DFT results

- manganese metavanadate (MnV2O6) in P-31m: r2SCAN+U electron density-of-states effective mass 9.0 m0, effective density of states for electrons at T = 300 K 6.8e+20 cm^-3, gap to the next-higher conduction band in the same spin channel 0.03 eV, mh* 3.4 m0, DOS effective mass m*_DOS (holes) 11 m0, Nv at 300 K 9.5e+20 cm^-3
- Ba2Au4Ge3Bi in P-4m2: r²SCAN spectral reflectance R(λ) at 450 nm 50 %, spectral reflectance R(λ) at 550 nm 48 %, spectral reflectance R(λ) at 633 nm 46 %, spectral reflectance R(λ) at 650 nm 49 %
- RuHf6Sb2 in P-62m: r²SCAN atomic volume 21 Å3/atom
- PaBi2NaS6 in R3: r2SCAN+rVV10 atomic volume 26 Å3/atom